DFT results

Within DFT (LDA), Mg$_{2}$ZrO$_{4}$ (C2/m) is found to have a m$_{e}$* of 0.64 m0.

ordered Zn$_{0.4}$Cd$_{0.6}$S$_{0.6}$Se$_{0.4}$ (R3m) was studied in DFT (r2SCAN), where its m$_{e}$* equals 0.14 m0.

Within rMS-RPBEl, LiHfNO (P-6m2) is found to have a m$_{e}$* of 0.57 m0.

CdAlAsO (Pca2$_{1}$) was studied in DFT-PBEsol, where its m$_{e}$* equals 0.10 m0.